Computed values

r2SCAN on HSE06 geometries run on m-hafnium oxide, Si_Hf–V_O pair, charge +1, spin 1/2, on the O site with 3 Hf at a mean 2.08 Å, about C1 symmetry, nucleus: Hf with 6 O at 2.02 to 2.29 Å, 3.8 Å from the atom with the most spin (remark: this charge is never the stable one) finished: net spin on the atom (in its Voronoi cell) = 0.293 electrons
HSE run on silicon (Si), In_Si–C_i pair, charge 0, spin 1/2, about Cs symmetry, nucleus: Si with 4 Si at 2.33 to 2.36 Å, 3.41 Å from the atom with the most spin, mean of 2 alike (remark: sensitive to the k-mesh) finished: net spin on the atom (in its Voronoi cell) = 0.038 electrons, net s spin on the atom (in its PAW sphere) = 0.003 electrons, net p spin on the atom (in its PAW sphere) = 0.016 electrons, net d spin on the atom (in its PAW sphere) = 0.001 electrons
r2SCAN on HSE06 geometries run on 3C-silicon carbide in F-43m, F_C defect, 3C polytype, charge +2, spin 1/2, about C3v symmetry, nucleus: Si with 1 F at 1.82 Å and 3 C at 1.83 Å, 3.54 Å from the atom with the most spin (remark: probably depends on the cell's size) finished: net spin on the atom (in its Voronoi cell) = 0.035 electrons
PBEsol on HSE06 geometries run on beta-silicon nitride, Pt_Si defect, charge +1, spin 1/2, about Cs symmetry, nucleus: Si with 4 N at 1.72 to 1.73 Å, 3.15 Å from the atom with the most spin, mean of 2 alike finished: net spin on the atom (in its Voronoi cell) = 0.008 electrons
PBEsol on HSE06 geometries run on rutile titanium dioxide, H_i–H_i pair, charge +1, spin 1/2, about C1 symmetry, nucleus: Ti with 6 O at 1.99 to 2.04 Å, with the most spin (remark: this charge is never the stable one) finished: net spin on the atom (in its Voronoi cell) = 0.375 electrons
HSE run on alpha-alumina in R-3c, Cu_Al defect, charge 0, spin 1, about C3 symmetry, nucleus: Cu with 6 O at 1.93 to 2.00 Å, part of the defect and with the most spin finished: net spin on the atom (in its Voronoi cell) = 1.078 electrons, net s spin on the atom (in its PAW sphere) = -0.008 electrons, net p spin on the atom (in its PAW sphere) = -0.013 electrons, net d spin on the atom (in its PAW sphere) = 1.105 electrons
HSE run on α-quartz silica, Al_Si defect, charge 0, spin 1/2, about C1 symmetry, nucleus: Si with 4 O at 1.59 to 1.67 Å, 1.67 Å from the atom with the most spin (remark: HSE06, which gave the structure, may spread the hole too far) finished: net spin on the atom (in its Voronoi cell) = -0.009 electrons, net s spin on the atom (in its PAW sphere) = -0.004 electrons, net p spin on the atom (in its PAW sphere) = -0.009 electrons, net d spin on the atom (in its PAW sphere) = -0.001 electrons
HSE run on hafnon (hafnium silicate), Si_Hf defect, charge +1, spin 1/2, about C1 symmetry, nucleus: Si with 4 O at 1.57 to 1.67 Å, 1.67 Å from the atom with the most spin (remark: a lower, rearranged state exists) finished: net spin on the atom (in its Voronoi cell) = -0.015 electrons, net s spin on the atom (in its PAW sphere) = -0.004 electrons, net p spin on the atom (in its PAW sphere) = -0.010 electrons, net d spin on the atom (in its PAW sphere) = -0.005 electrons